First-principles data

* positively charged hydrogen interstitial bound to N at the 180° domain wall on the (21-30) plane of wurtzite AlN, kinked IDB*, kink spacing 2½ cells, migrating by kink motion, charge state +1, one defect per 123 Å² of wall: r2SCAN on r2SCAN+rVV10 geometries (remark: not checked against measurements) pristine-wall migration barrier for the same area of wall 1.519 eV
* Sr in place of Hf paired with a vacancy of O at the 180° domain wall on (100) in polar orthorhombic (Pca21) Hf0.5Zr0.5O2, with the tetragonal pattern reversed and the polar layers in register, cations ordered in planes that alternate along c, charge 0, defect at (0, 0, 0) and (0.25, -0.25, 0.25) of the non-polar parent's cell, 3-fold O site, one defect per 51 Å² of wall, wall moving with oxygen crossing the cation plane: r2SCAN on r2SCAN+rVV10 geometries (remark: not checked against measurements) pristine-wall migration barrier for the same area of wall 0.105 eV
* F in place of O at the 180° domain wall on (21-30) in wurtzite ZnO, an IDB* with a kink every 2½ cells, whose step moves those kinks, charge +1, one defect per 89 Å² of wall: LDA on r2SCAN+rVV10 geometries (remark: not checked against measurements) pristine-wall migration barrier for the same area of wall 0.524 eV
* lithium substituting for aluminum at the 180-degree domain wall on (10-10) in wurtzite AlN, zigzag inversion domain wall IDB*, defect charge -2, one defect in every 185 Å² of wall plane, wall held planar throughout its motion: r2SCAN+rVV10 (remark: not checked against measurements) pristine-wall migration barrier for the same area of wall 6.034 eV
* hafnium substituting for zinc at the 180-degree domain wall on (21-30) in wurtzite ZnO, kinked IDB*, kink spacing 2½ cells, migrating by kink motion, charge state +2, one defect per 89 Å² of wall: r2SCAN on r2SCAN+rVV10 geometries (remark: not checked against measurements) pristine-wall migration barrier for the same area of wall 0.486 eV
* Gd in place of Zr at the 180° domain wall on (100) in polar orthorhombic (Pca21) ZrO2, with the tetragonal pattern kept and the polar layers in register, charge -1, defect at (0, 0, 0) of the non-polar parent's cell, one defect per 51 Å² of wall, wall moving with oxygen staying in its cation tetrahedron: LDA on r2SCAN+rVV10 geometries (remark: not checked against measurements; depends on the cell's width) pristine-wall migration barrier for the same area of wall 0.186 eV
* Na in place of Zn at the 180° domain wall on (21-30) in wurtzite ZnO, an IDB* with a kink every 2½ cells, whose step moves those kinks, charge -1, one defect per 89 Å² of wall: r2SCAN+rVV10 (remark: not checked against measurements) pristine-wall migration barrier for the same area of wall 0.491 eV